With r2SCAN, from the optical spectrum, we obtain for KW2N4 in Pmm2 a plasma frequency of the Drude term of 1.51 eV.
Calculations on Sr21La6O26 in I4/mmm with r2SCAN, from the optical spectrum yield a plasma frequency of the Drude term of 2.37 eV.
Calculations on Ca1 Hf3 S6 in I41/amd with r2SCAN+rVV10, from the optical spectrum yield a plasma frequency of the Drude term of 2.65 eV.
Calculations on C4 Na3 S1 in P3m1 with r2SCAN+rVV10, from the optical spectrum yield a plasma frequency of the Drude term of 2.76 eV.